DFT results

| Compound | System | Theory | Remark | Result |
|---|---|---|---|---|
| the reaction Ru(EtCp)2* → Ru(EtCp)* + (EtCp)* on Ru(10-15) | - | r2SCAN+rVV10//rev-vdW-DF2 | this method puts whole depositions too far uphill | ΔE_rxn (species adsorbed separately) -2.47 eV |
| the gas-phase dissociative ionization e⁻ + ReOF → ReF⁺ + O + 2 e⁻ | - | r2SCAN-D4//ωB97X-D3(BJ) | not checked against measurements | 0 K thermochemical threshold energy 15.12 eV |
| amorphous InGaZnO₄ (a-InGaZnO₄) | O atom (bonded to 1 In, 1 Ga and 2 Zn; 2.97 Å from the defect) at an O vacancy holding one H (charge +1; as H on metal; the missing O was bonded to 1 In and 2 Zn; nearest metals Zn at 2.0 Å, In at 2.1 Å, Zn at 2.3 Å, Ga at 2.8 Å and Ga at 3.0 Å) | r2SCAN | not checked against measurements; a learned potential made the glass; without the cell's charged background, about 0.2 eV higher per unit of positive charge; with the core hole its sign may differ | O 1s binding energy shift without final-state effects, relative to the O average in the defect-free film -0.12 eV; O 1s binding energy shift in the initial-state approximation, relative to the same atom without the defect 0.11 eV |
| dissociation step N₂(a) → 2 N(a) over Rh(111) with an adlayer of 4.0 NH per nm² | surface cell area 1.01 nm² | optB88-vdW//rev-vdW-DF2 | the same calculation in rev-vdW-DF2 missed its lab check on clean surfaces' barriers | forward activation barrier from the adsorbed reactant 2.55 eV; reverse reaction barrier with respect to separately adsorbed products 2.59 eV; transition-state energy relative to the gas-phase reactant 2.00 eV; transition-state energy relative to that on the clean surface, both referenced to the gas phase 0.29 eV |
| the gas-phase dissociative electron attachment e⁻ + Me2SO → CH3SO⁻ + CH3 | parent molecule: dimethyl sulfoxide | B2GP-PLYP-D3(BJ)//ωB97X-D3(BJ) | not checked against measurements | 0 K thermochemical threshold energy 1.20 eV |
| H₂O₂-mediated Zr–O bond scission in the ZrO₂ model cluster Zr(OH)₃-OZr(OH)₃ in water without cleavage of the etchant's O–O bond | plus 3 explicit H2O, etchant conc. 1 M, route beginning with attachment of the incoming group to the metal | PBE0-D3(BJ)/SMD//B3LYP-D4 | this method missed its lab check; the change with temperature is unreliable; the metal has fewer neighbors than in many solids, so may react far more easily than its film; the metal may hold too few waters; ωB97M-V's barriers on metals are below measured ones; forms with a further bridge, which can be much lower, were left out | per-bond log10 TST rate (rate in s⁻¹) for 1 M etchant at T = 80 °C 3.7 |
| gas-phase reaction SbMe2(OiPr) → SbMe2 + OiPr | - | a collision-limit estimate on ωB97M-V//PBE0-D3(BJ) | not checked against measurements | log₁₀ of the upper-bound high-pressure-limit rate coefficient in s⁻¹ at 200 °C -13.4; log₁₀ of the upper-bound high-pressure-limit rate coefficient in s⁻¹ at 300 °C -7.7; log₁₀ of the upper-bound high-pressure-limit rate coefficient in s⁻¹ at 400 °C -3.7 |
| a-InGaZnO (In:Ga:Zn = 4:1:1) | Ga atom (with a share of the trapped electrons; neighbours O at 1.90, 1.92 and 1.97 Å; nearest metal Ga at 2.80 Å; 1.55 Å from the defect) at an O vacancy (charge 0; the missing O was bonded to 2 In and 2 Ga; nearest metals Ga at 1.5 Å, Ga at 1.7 Å, In at 2.3 Å, In at 2.4 Å and Ga at 3.4 Å) | LAK on r2SCAN geometries | such values missed their lab check; a learned potential made the glass; the structure isn't a minimum in HSE06 | ⁷¹Ga QCC (C_Q) 16.6 MHz; η_Q 0.36 |
| a free-standing (110) film of 8 cation layers cut from tetragonal (P42/nmc) HfO2 | indexed on a 3.6 × 3.6 × 5.2 Å cell, in-plane lattice relaxed, with areas as cut, bare | r2SCAN+rVV10 | not checked against measurements; the k-mesh can miss a band edge | χ (bulk CBM, two-surface average) 3.20 eV |
| Cu2O(100) with 5.6 bridging OH per nm² (a model of copper's native oxide) | tetrakis(dimethylamido)hafnium adsorbed on a full inhibitor layer of acetic acid (bound by AcOH + OH* → C2H3O2* + H2O; 5.6 per nm²), 1.43 nm² cell | HSE06-D3(BJ)//r2SCAN+rVV10 | not checked against measurements | adsorption energy for molecular (undissociated) adsorption, negative if favorable -0.33 eV |
| Mo adatom (on Se face) on free-standing Janus 2H-MoSSe monolayer | - | r2SCAN+rVV10 + SOC | the same atoms are lower as another defect; such values missed their lab check | donor level (+/0) above E_v 0.66 eV; donor level (+/0) below E_c 0.94 eV; ε(+1/0) vs. vacuum -5.16 eV; acceptor level (0/−) above E_v 1.98 eV; acceptor level (0/−) below E_c -0.38 eV; ε(0/-1) vs. vacuum -3.84 eV |
| gas-phase reaction Li(Me-amd) + H2O → Li(OH) + HMe-amd | Me-amd: N,N'-dimethylacetamidinato | PBE0-D3(BJ) | not checked against measurements | reaction enthalpy change, ΔH_rxn (298 K) 40.3 kJ/mol; entropy of reaction at 298 K and 1 bar 9 J/(mol K) |
| tetragonal (P42/nmc) ZrO2 | stress-free | LDA | - | pseudocubic lattice parameter, shortest axis 5.031 angstrom; median of the three pseudocubic lattice parameters 5.031 angstrom; largest pseudocubic lattice parameter 5.112 angstrom |
| diamond cubic elemental silicon | Al in an interstitial position, lowest-energy configuration for each charge state | DD-r2SCAN | - | diagonal component of the isotropic elastic dipole tensor, P_11 = P_22 = P_33 (charge state +1, E_F at VBM, positive for lattice expansion) 7.4 eV |
| O diffusion along the Σ3 (112)[1-10] symmetric tilt grain boundary in bcc Mo | - | RPBE | the same calculation in r2SCAN missed its lab check | activation energy for diffusion along [11̄0] (including any defect formation energy) 0.85 eV; activation energy for diffusion along [111̄] (including any defect formation energy) 1.13 eV |
| α-cristobalite SiO2(101) with 4.9 single silanols per nm² | reaction O-Hf(OEt)3* + H2O → O-Hf(OH)(OEt)2* + EtOH (co-reactant's ligand exchange; following O-H* + Hf(OEt)4 → O-Hf(OEt)3* + EtOH; the grafted Hf is bonded to one O and one OH of the surface), 1.63 nm² cell | RPBE//r2SCAN+rVV10 | r2SCAN+rVV10 missed its lab check on barriers | forward reaction barrier from the adsorbed state 0.30 eV; E_TS − E(separated reactants) -0.10 eV; reverse barrier from the adsorbed products 0.23 eV; overall reaction barrier, maximum energy rise from any state to a subsequent state, including product desorption 0.30 eV |